Simulation summary

formula, space group, case, method, remark, result
fluorine-covered α-cristobalite SiO2(101) at 4.9 F atoms/nm², -, "etch step (*O)2SiF2 + CF4(g) → (*O)SiF3 + *OCF3 (CF4 breaking the Si-O back bond; once the site has reacted with 1 HF), in-plane cell area of 1.63 nm²", r2SCAN+rVV10, so low a frequency is only rough, lower limit for the imaginary reaction-coordinate frequency of the activated complex 189 1/cm
"Si(100)-(2×1), with one H on each dimer atom", -, "C atom (in C5H3F6O2; bonded to H and 2 C) of reacted hexafluoroacetylacetone (enol) (turned into C5H3F6O2 (with H from the slab, on Si)), coverage 0.85 per nm²", r2SCAN ΔSCF on r2SCAN+rVV10 geometries, not checked against measurements; other products may be lower, shift in carbon 1s binding energy from that of carbon bonded to hydrogen and 2 carbon atoms in hexafluoroacetylacetone vapour -2.32 eV; initial-state part of the C 1s shift (relative to C bonded to H and 2 C in gaseous Hhfac) -0.95 eV; final-state (screening) part of the C 1s shift (relative to C bonded to H and 2 C in gaseous Hhfac) -1.37 eV
the gas-phase reaction GaMe3 + HF → GaMe2F + CH4, -, -, PBE0-D3(BJ), -, "heat of reaction at 298 K (ΔH, negative if exothermic) -119.4 kJ/mol; reaction entropy at 298 K and 1 bar -2 J/(mol K)"
amorphous Al2O3 surface bearing 7.2 OH groups per nm², -, "reaction Zr(NMe2)4 → Zr(NMe2)3* + NMe2* (Zr(NMe2)4 = tetrakis(dimethylamido)zirconium), supercell area of 1.11 nm²", optB88-vdW//r2SCAN+rVV10, not checked against measurements; one patch of a glass that a learned potential made; other bonds change too; the slab has a lower form, "ΔE_rxn (separated reactants → adsorbed products, surface annealed) -1.57 eV"
CH3C(ads) on Mo(110), -, -, RPBE//rev-vdW-DF2, the same calculation in rev-vdW-DF2 missed its lab check, E_form using CH4 gas and H2 gas as references 1.35 eV
amorphous In-Zn oxide (In:Zn = 2:1), -, "H atom (neighbours Zn at 1.75 Å (which has 4 O), In at 2.12 Å (5 O); nearest O at 2.40 and 2.56 Å) with the most spin in its sphere at interstitial H (charge 0; as H on metal; nearest metals Zn at 1.7 Å, In at 2.1 Å, Zn at 3.0 Å, Zn at 3.3 Å and In at 3.4 Å)", HSE06 on r2SCAN geometries, a learned potential made the glass; the structure isn't a minimum in HSE06; this form is never the stable one in HSE06, A_iso(¹H) 869 MHz; weakest principal hyperfine coupling to the hydrogen-1 nucleus 867 MHz; ¹H HFCC (intermediate-magnitude principal component) 867 MHz; ¹H A-tensor principal value (largest by absolute value) 873 MHz
R-stacked bilayer WS2 sliding from the AbA BcB to the AbA CaC configuration, -, "ε_biaxial = +4%, registry given bottom first, anions in caps", rev-vdW-DF2, not checked against measurements, "lattice constant set equal to that of the correspondingly strained monolayer 3.297 Å; Δ(V_vac,top − V_vac,bottom) 149.1 mV; 2D switchable OOP polarization (half the absolute change in dipole moment per area) 0.660 pC/m; 2D elastic stiffness c11 (single layer) 111.9 N/m; 2D elastic stiffness c12 (single layer) 24.0 N/m"
TiSi, Pnma, "free-standing 0.65 nm thick (100) film, 8 atomic layers, both faces Ti-terminated and cut 0.86 Å above the next Si layer", RPBE on rescaled r2SCAN geometries, this method missed its lab check on elements' work functions, workfunction ϕ 2.88 eV
amorphous TiO2 surface bearing 4.1 OH groups per nm², -, "reaction O-H* + HfCl4 → O-HfCl3* + HCl at a full inhibitor layer of pyridine (bound by pyridine + H* → C5H6N*; 1.4 per nm²), 1.46 nm² supercell, gas pressure 10 Pa", transition-state theory on optB88-vdW//r2SCAN+rVV10, "not checked against measurements; from a constrained structure, not a true saddle; includes a rearrangement of the surface; one patch of a glass that a learned potential made; the reference layer relaxed to a lower form; with estimated vibrations", "base-10 logarithm of the per-site net rate in s⁻¹ at 150 °C, assuming no competing reactions 2.0; base-10 logarithm of the per-site net rate in s⁻¹ at 250 °C, assuming no competing reactions 4.0; base-10 logarithm of the per-site net rate in s⁻¹ at 350 °C, assuming no competing reactions 4.1"
aqueous cleavage of the Sn-O bond of Sn(OH)3-OSn(OH)2CH3 (a cluster model of a tin-oxo resist) by acid hydrolysis with H3O⁺, -, "hydrolytic pathway, 1 M etchant, 3 added explicit waters", ωB97M-V/SMD//B3LYP-D4, "this method missed its lab check; the metal has fewer neighbors than in many solids, so may react far more easily than its film; the metal may hold too few waters; ωB97M-V's barriers on metals are below measured ones; forms with a further bridge, which can be much lower, were left out", Gibbs energy of activation at 25 °C taken as the largest increase from the reactants or any preceding minimum 60.0 kJ/mol; common logarithm of the transition-state theory (TST) rate per bond per second in 1 molar etchant at 25 °C 2.3
Ga1 In1 O4 Zn1, "P2/m, no. 10", "technetium-on-gallium substitution, Ga and Zn ordered in rows, charge +3, spin 1/2, about Cs symmetry, nucleus: O with 1 Tc at 1.78 Å and 2 Zn at 2.12 Å, 1.78 Å from the atom with the most spin", DD-PBE0 on HSE06 geometries, -, ¹⁷O isotropic hyperfine coupling constant -11.1 MHz; electron–nuclear dipolar coupling constant T for ¹⁷O (A∥ = A_iso + 2T) -24.8 MHz; nuclear quadrupole coupling constant of ¹⁷O 5.98 MHz; net unpaired spin inside the atomic Voronoi polyhedron 0.132 electrons
gas-phase dissociative ionization e⁻ + HfCp(NH2)2 → Hf(NH2)2 + Cp⁺ + 2 e⁻, -, -, PBE0-D3(BJ)//ωB97X-D3(BJ), not checked against measurements; the spin-orbit correction may lower a closed shell slightly too much, minimum energy thermochemically required for the reaction at 0 K 12.60 eV